Calculated properties

monoclinic HfO2 (space group P21/c), vacancy of O next to a vacancy of O by PBE0 => E_b for V_O^{-} + V_O^{-} → (V_O-V_O)^{2-} (positive means attraction) 0.52 eV, E_b for V_O^{2-} + V_O^{-} → (V_O-V_O)^{3-} (positive means attraction) 0.55 eV
α-quartz O2Si, As replacing Si next to N replacing O by HSE06 => E_b for As_Si^{+} + N_O^{0} → (As_Si-N_O)^{+} (positive means attraction) 0.60 eV, E_b for As_Si^{+} + N_O^{-} → (As_Si-N_O)^{0} (positive means attraction) 2.76 eV
hafnium zirconium oxide (HfZrO4) (space group Pc), Sr replacing Hf next to Ta replacing Hf, alloy in an ordered configuration by r2SCAN (remark: the host may rearrange around Sr_Hf–Ta_Hf(+1)) => E_b for Sr_Hf^{0} + Ta_Hf^{+} → (Sr_Hf-Ta_Hf)^{+} (positive means attraction) 0.25 eV
beta-Ga2O3 (space group C2/m), Ge on Ga's site next to S on O's site by PBE0 => E_b for Ge_Ga^{+} + S_O^{2+} → (Ge_Ga-S_O)^{3+} (positive means attraction) -0.99 eV, E_b for Ge_Ga^{+} + S_O^{0} → (Ge_Ga-S_O)^{+} (positive means attraction) -0.15 eV
theta-Al2O3, Ga replacing Al next to Ga replacing Al by r2SCAN => E_b for Ga_Al^{0} + Ga_Al^{0} → (Ga_Al-Ga_Al)^{0} (positive means attraction) 0.00 eV
monoclinic O2Zr (space group P21/c), Cl replacing O next to Hf replacing Zr by PBE0 => E_b for Cl_O^{+} + Hf_Zr^{0} → (Cl_O-Hf_Zr)^{+} (positive means attraction) 0.00 eV, E_b for Cl_O^{0} + Hf_Zr^{0} → (Cl_O-Hf_Zr)^{0} (positive means attraction) 0.00 eV, E_b for Cl_O^{-} + Hf_Zr^{0} → (Cl_O-Hf_Zr)^{-} (positive means attraction) 0.00 eV
gallium nitride (GaN), Ca replacing Ga next to Cd replacing Ga by r2SCAN => E_b for Ca_Ga^{0} + Cd_Ga^{0} → (Ca_Ga-Cd_Ga)^{0} (positive means attraction) 0.19 eV, E_b for Ca_Ga^{0} + Cd_Ga^{-} → (Ca_Ga-Cd_Ga)^{-} (positive means attraction) 0.26 eV, E_b for Ca_Ga^{-} + Cd_Ga^{-} → (Ca_Ga-Cd_Ga)^{2-} (positive means attraction) -0.49 eV
hexagonal La2O3 (space group P-3m1), Hf on La's site next to Si on La's site by HSE06 => E_b for Hf_La^{+} + Si_La^{+} → (Hf_La-Si_La)^{2+} (positive means attraction) 0.34 eV